{"compound": "bare alpha-Al2O3 (0001)", "system": "surface Al atom (bonded to 3 O, and to C of the adsorbate; 0.5 Å above the adsorbate-free surface's top heavy atom) beside reacted AlMe2(OiPr) (split into C4H10AlO (on Al and O) and CH3 (on Al)), coverage 0.73 per nm²", "method": "r2SCAN ΔSCF on r2SCAN+rVV10 geometries", "remark": "its lab check passed, but had no case like this; its calibration, in a metal, may not carry over; other products may be lower", "Al 2p3/2 BE (vs. E_vac of the adsorbate-free surface, one-point calibration to experiment) [eV]": 78.08}
{"compound": "single Cu adatom at an W-substituted A-type step of Cu(111), with every second edge atom replaced by W", "method": "transition-state theory on RPBE with PBEsol's prefactor", "remark": "the same calculation in r2SCAN+rVV10 missed its lab check on barriers; the slab's magnetism may be an artefact; the added element's arrangement is assumed; only a scale, as the barrier is under 3 kT", "terrace hopping rate per path at 25 °C [s⁻¹]": 1.1e+11, "terrace hopping rate per path at 100 °C [s⁻¹]": 2e+11, "terrace hopping rate per path at 250 °C [s⁻¹]": 3.9e+11, "terrace hopping rate per path at 400 °C [s⁻¹]": 5.7e+11}
{"compound": "SiO adsorbate on Rh(111)", "method": "rev-vdW-DF2", "closest Si(ads)–Rh(surf) contact [angstrom]": 2.36, "O-Si bond length of the adsorbed species [angstrom]": 1.54}
{"compound": "amorphous 3:2:1 indium-gallium-zinc oxide", "system": "O atom (bonded to 1 In, 2 Ga and 1 Zn; 2.82 Å from the defect) at an O vacancy (charge 0; the missing O was bonded to 2 In, 1 Ga and 1 Zn; nearest metals Zn at 1.7 Å, Ga at 1.7 Å, In at 2.6 Å, In at 3.0 Å and In at 3.7 Å)", "method": "LAK on r2SCAN geometries", "remark": "such values missed their lab check; a learned potential made the glass", "C_Q(¹⁷O) [MHz]": 1.87}
{"compound": "defect complex of an oxygen vacancy and an added fluorine atom near the a-SiO2/a-InGaZnO4 heterointerface", "system": "1.6 Å into the amorphous SiO2 from interface 1", "method": "r2SCAN", "remark": "one site in one model; includes a wider rearrangement of the stack; not checked against measurements", "energy change on passivation, atoms exchanged with F2 molecules, Fermi level at midgap of amorphous InGaZnO4 (negative if exothermic) [eV]": -3.89, "reaction energy of passivation by HF with release of 1/2 H2, Fermi level at midgap of amorphous InGaZnO4 (negative = exothermic) [eV]": -1.07}
{"compound": "bare Ru(0001)", "system": "reaction C4H9S* + H2O → BuSH + OH* at a full inhibitor layer of butanethiol (bound by BuSH → C4H9S* + ½ H2; 5.7 per nm²), 1.57 nm² cell, gas at 10 Pa", "method": "transition-state theory on optB88-vdW//r2SCAN+rVV10", "remark": "r2SCAN+rVV10 missed its lab check on layers' densities and losses", "kB T² d ln k_des/dT for the gaseous product at 250 °C [eV]": 1.20, "decadic logarithm of the rate constant for release of the gaseous product from the surface in s⁻¹ at 250 °C": 7.8}
{"compound": "glassy Si2N2O", "system": "reaction Si-O + HBr → Si-Br + H-O of one molecule with one Si-O bond, at one 1.62 Å bond picked for a low transition state, with the attacked Si bonded to 2 O and 2 N, and the leaving O to 2 Si at an angle of 120° to the bond", "method": "r2SCAN+rVV10", "remark": "a learned potential made the glass", "zero-point correction ΔE_ZPE for the intact molecule adjacent to the bond before reaction (vs. isolated molecule and pristine glass) [eV]": 0.08}
{"compound": "Si3N4/GaN(1-100) interface", "system": "Si atom (bonded to 4 N at 1.69 to 1.76 Å; 4.6 Å into the amorphous Si3N4 from the interface) in a stack", "method": "HSE06", "remark": "one small model of the interface", "ground-state IAO charge of Si [e]": 1.49}
{"compound": "Si(100)(2×1)-H, one H atop each dimer atom", "system": "etch step H2O2(g) → H2O (near the surface, with no covalent bond to it) + O (on the site's own Si and its neighbour Si), with the surface's Si-Si (the named bond) parted (the first reaction of H2O2 near the Si-Si dimer bond of (*Si)2(*SiH)Si(OH)), 1.18 nm² cell", "method": "transition-state theory on HSE06-D3(BJ)//r2SCAN+rVV10", "remark": "r2SCAN+rVV10 missed its lab check on barriers; another bond may react more easily", "log10 of the rate per vacant site in s⁻¹ for barrier crossing from the gas phase, 1 Torr and 25 °C": -9.3, "log10 of the rate per vacant site in s⁻¹ for barrier crossing from the gas phase, 1 Torr and 250 °C": -4.7, "log10 of the rate per vacant site in s⁻¹ for barrier crossing from the gas phase, 1 Torr and 600 °C": -2.0, "log10 of the rate coefficient in s⁻¹ for crossing the activation barrier from the adsorbed state, 25 °C": -4.2, "log10 of the rate coefficient in s⁻¹ for crossing the activation barrier from the adsorbed state, 250 °C": 2.6, "log10 of the rate coefficient in s⁻¹ for crossing the activation barrier from the adsorbed state, 600 °C": 6.3}
{"compound": "gaseous SiF3(hfac)", "system": "name: trifluoro(hexafluoroacetylacetonato)silane", "method": "ωB97M-V//ωB97X-D3(BJ)", "C 2p character of the orbital vacated on vertical ionization [%]": 61, "O 2p character of the orbital vacated on vertical ionization [%]": 31, "RMS radius of the vertically ionized orbital [angstrom]": 1.6}
{"compound": "gaseous MeSO3H⁺", "system": "doublet, cation of: methanesulfonic acid", "method": "ωB97X-D3(BJ)", "C-H bond distance [angstrom]": 1.093, "R_C–S [angstrom]": 1.733, "S-O bond length (min.) [angstrom]": 1.464, "longest S–O bond length [angstrom]": 1.529, "O-H bond distance [angstrom]": 0.980}
{"compound": "isolated neutral H–Li diatomic system", "system": "lowest electronic state found, positive if the Li end is positive", "method": "scalar-relativistic r2SCAN", "μ at 0.25 Å separation [D]": 0.27, "μ at 0.3 Å separation [D]": 0.25, "μ at 0.35 Å separation [D]": 0.27, "μ at 0.4 Å separation [D]": 0.78, "μ at 0.45 Å separation [D]": 2.75, "μ at 0.5 Å separation [D]": 5.15}
{"compound": "interstitial H near the interface of SiO2 on Si(001) under 1.5% biaxial compression", "system": "0.5 Å into the amorphous SiO2 from interface 1, bonded to 1 Si at charge +1, bonded to 1 Si at charge -1", "method": "HSE06", "remark": "one site in one model; one charge is only metastable; a lower state of another sort isn't counted; this method missed its lab check; includes rebonding", "mass-weighted structural difference between the equilibrium geometries in charge states +1 and -1 [amu^½ Å]": 12.3}
{"compound": "gas-phase reaction SiMe2Cl2 + HF → SiMe2FCl + HCl", "method": "ωB97M-V//PBE0-D3(BJ)", "remark": "not checked against measurements; the barrier from the reactants' complex may be much higher", "one-step barrier height in enthalpy at 298 K with respect to the free reactants [kJ mol⁻¹]": 104.6, "GTS − ΣG(separated reactants) at 298 K and 1 bar, one step [kJ mol⁻¹]": 147, "GTS − ΣG(separated reactants) at 500 K and 1 bar, one step [kJ mol⁻¹]": 177, "GTS − ΣG(separated reactants) at 700 K and 1 bar, one step [kJ mol⁻¹]": 207}
{"compound": "monoclinic hafnium oxide", "system": "Zr_{i} migration, path: the lowest for long-range travel along one line, charge +4", "method": "PBEsol", "remark": "a rival form or path lies close; not checked against measurements", "minimum eigenvalue of ΔPij = Pij(saddle) − ⟨Pij(ground state)⟩, averaged over orientations, P being the elastic dipole tensor (positive for expansion) [eV]": -4.1, "intermediate principal value of the saddle-point elastic dipole tensor relative to the orientation-averaged ground state (positive = expansive) [eV]": 9.7, "largest principal value of the saddle-point elastic dipole tensor relative to the orientationally averaged ground-state dipole tensor (positive for lattice expansion) [eV]": 16.6}
{"compound": "peroxide center from intrinsic hole trapping (q = +2) in low-density amorphous InGaZnO4 at 5.53 g/cc", "system": "on atoms within a few Å of an O site at the top of the valence band, originally bonded to Zn at 1.92 Å, Zn at 1.93 Å, Zn at 2.03 Å, In at 2.13 Å, Fermi level at the conduction band minimum, against the perfect film", "method": "r2SCAN", "remark": "a learned potential made the glass; not checked against measurements, and a related check on crystals missed; one site in one model; the holes would rather be in the valence band", "E^f (q = +2) [eV]": 3.51}
{"compound": "amorphous 3:1:1 indium-gallium-zinc oxide", "system": "O atom (neighbours In at 2.09 Å (which has 5 O), In at 2.17 Å (5 O), In at 2.19 Å (5 O); 2.44 Å from the defect) at an O vacancy (charge +2; the missing O was bonded to 4 In; nearest metals In at 2.3 Å, In at 2.4 Å, In at 2.5 Å, In at 2.6 Å and In at 3.6 Å), 1 eV broadening, energy scale calibrated to ZnO's measured peak", "method": "r2SCAN with half a core hole", "remark": "not checked against measurements; a learned potential made the glass", "cross section at the 1st of 3 maxima in the O K-edge NEXAFS spectrum [Mb]": 1.00, "peak absorption cross section at the oxygen K edge (2nd peak out of 3) [Mb]": 1.25, "oxygen K-edge X-ray absorption cross section at peak 3 of 3 [Mb]": 0.41}
{"compound": "gas-phase reaction SeI2 → SeI + I", "method": "ωB97M-V//PBE0-D3(BJ)", "remark": "spin-orbit coupling is treated only roughly", "bond strength as the dissociation enthalpy at T = 298 K [kJ mol⁻¹]": 132.6, "ΔG (298 K, 1 bar) [kJ mol⁻¹]": 99, "ΔG (500 K, 1 bar) [kJ mol⁻¹]": 75, "ΔG (700 K, 1 bar) [kJ mol⁻¹]": 51}
{"compound": "Ia-3 In2O3 containing 1.9×10²¹ Sn atoms/cm³ in place of 6.25% of the In atoms", "system": "periodic array of neutral dopants, site beside 6 O, at the undoped r2SCAN lattice, site symmetry -3, no spin-orbit coupling", "method": "TASK on r2SCAN geometries", "remark": "not checked against measurements; another form is close in energy, and other methods may prefer it", "host-core-aligned shift of the valence band maximum (VBM) with doping [eV]": -0.085, "remaining spectral weight at the top of the valence band [%]": 96, "fraction of the valence band edge state on tin [%]": 0.4, "host-core-aligned shift of the conduction band minimum (CBM) with doping [eV]": -0.235, "spectral weight retained by the conduction band edge [%]": 98, "atom-projected weight of Sn at the conduction band edge EC [%]": 5.0}
{"compound": "gaseous RuO2(OH)", "system": "name: hydroxodioxoruthenium", "method": "B2GP-PLYP-D3(BJ)//ωB97X-D3(BJ)", "remark": "not checked against measurements; the double hybrid and the other functionals disagree; spin-contaminated", "vertical ionization energy [eV]": 11.50}
{"compound": "4-layer stack of H-MoTe2 in AbA BcB CaC BcB stacking", "system": "sites lettered from the bottom, anions in capitals", "method": "rev-vdW-DF2", "remark": "not checked against measurements", "interlayer distance between the facing atomic planes of layers 1 and 2 from the bottom [angstrom]": 3.439, "interlayer distance between the facing atomic planes of layers 2 and 3 from the bottom [angstrom]": 3.442, "interlayer distance between the facing atomic planes of layers 3 and 4 from the bottom [angstrom]": 3.440}
{"compound": "gaseous Ni(tfac)2", "system": "tfac: trifluoroacetylacetonato", "method": "ωB97M(2)//PBE0-D3(BJ)", "remark": "a ground state's spin is unsure", "singlet–triplet splitting, ET − ES [kJ mol⁻¹]": 40.4}
{"compound": "AlN (aluminum nitride)", "system": "Sr substitutional on Al (Sr_{Al}), charge -1, no free-carrier scattering, 1e20 defects/cm³", "method": "PBEsol (partly with r2SCAN force constants) + T-matrix and Boltzmann transport", "remark": "the same calculation in r2SCAN missed its lab check on dopants that give free carriers; the defect's scattering is probably a little low", "average inverse phonon lifetime due to defects at 2 THz [ns⁻¹]": 7.2, "average inverse phonon lifetime due to defects at 3 THz [ns⁻¹]": 600, "average inverse phonon lifetime due to defects at 4 THz [ns⁻¹]": 140, "average inverse phonon lifetime due to defects at 6 THz [ns⁻¹]": 100, "average inverse phonon lifetime due to defects at 8 THz [ns⁻¹]": 120, "average inverse phonon lifetime due to defects at 12 THz [ns⁻¹]": 100}
{"compound": "low-density amorphous SiO2", "system": "reaction Si-O + H2O → Si-OH + H-O of one molecule with one Si-O bond, at one 1.63 Å bond picked as typical, with the attacked Si bonded to 4 O, and the leaving O to 2 Si at an angle of 136° to the bond, in the product", "method": "r2SCAN+rVV10", "remark": "the glass is a bond-switching model", "net charge on the attacked Si by Bader partitioning [e]": 3.26, "partial charge (Bader) on the leaving O [e]": -1.49, "Bader charge of the molecule-derived O [e]": -1.46, "net atomic charge of the transferred H from Bader analysis [e]": 0.68}
{"compound": "diamond(111) with each topmost C atom bonded to one H atom", "system": "band of the C-H stretch of CH bonded to three C (3 modes per cell) at the reacting site after the step C-H* + SiMe3(NMe2) → C-SiMe3* + HNMe2, 0.9 nm² cell", "method": "PBEsol", "remark": "the product may have lower forms", "mean bond distance of the stretching bonds [angstrom]": 1.102}
{"compound": "isolated neutral Li–O diatomic system", "system": "lowest electronic state found, relative to the separate atoms", "method": "scalar-relativistic ωB97M-V", "remark": "not checked against measurements", "pair potential V(r) at r = 0.25 Å [eV]": 397.1, "pair potential V(r) at r = 0.3 Å [eV]": 259.9, "pair potential V(r) at r = 0.35 Å [eV]": 175.9, "pair potential V(r) at r = 0.4 Å [eV]": 123.0, "pair potential V(r) at r = 0.45 Å [eV]": 88.74, "pair potential V(r) at r = 0.5 Å [eV]": 66.12}
{"compound": "amorphous In-Ga-Zn oxide (In:Ga:Zn = 5:1:6)", "system": "O atom (bonded to 2 In and 1 Ga at 1.84 to 2.36 Å), defect-free, quenched sample 3", "method": "HSE06 on r2SCAN geometries", "remark": "such values missed their lab check; a learned potential made the glass", "C_Q(¹⁷O) [MHz]": 4.93}
{"compound": "reaction TaCl5(OH2)(g) + e⁻ → TaCl4(OH2)⁻(g) + Cl(g)", "method": "PBE0-D3(BJ)//ωB97X-D3(BJ)", "remark": "not checked against measurements", "thermochemical threshold at 0 K [eV]": 2.03}
{"compound": "5-atom Ru cluster on TiN(111) capped by 1 ML O occupying the N sites of the following layer", "system": "lowest form found, unreacted with the surface", "method": "r2SCAN+rVV10", "remark": "this method missed its lab check; an idealized termination", "Eb/n relative to isolated adatoms (positive = attractive) [eV]": 0.94, "detachment energy of one atom to an isolated adatom [eV]": 1.81, "E_f/atom, referenced to the bulk metal [eV]": 2.84, "mean adsorption energy per atom relative to free atoms (positive = exothermic) [eV]": 3.83}
{"compound": "clean Co(0001)", "system": "C atom (in CH3; bonded to 3 H, and to 3 Co of the surface) of the adsorbed product of the step SiMe3* → SiMe2* + Me* (earlier: SiMe3(NMe2) dissociates at its bond to NMe2), coverage 1.19 per nm²", "method": "r2SCAN ΔSCF on r2SCAN+rVV10 geometries", "remark": "its lab check passed, but had no case like this; the product may have lower forms", "EB(C 1s) (EF = 0, calibrated to one experimental line) [eV]": 283.90}
{"compound": "gaseous FeOBr", "system": "name: bromooxoiron", "method": "CCSD(T)//ωB97X-D3(BJ)", "remark": "not checked against measurements", "vertical ionization energy [eV]": 10.67, "EA_v [eV]": 2.43, "adiabatic electron affinity Eea [eV]": 2.49, "negative-ion vertical detachment energy [eV]": 2.60}
{"compound": "Hf0.5Zr0.5O2 + 3.12 at.% In + 3.12 at.% Ta (cation basis), orthorhombic Pbca, antipolar", "system": "stress-free, one quasi-random Hf15Zr15InTaO64 cell", "method": "r2SCAN+rVV10", "mean Bader charge on In atoms [e]": 2.04, "mean Bader charge on Hf atoms [e]": 2.73, "mean Bader charge on Zr atoms [e]": 2.69, "mean Bader charge on Ta atoms [e]": 3.04, "mean Bader charge on O atoms [e]": -1.35}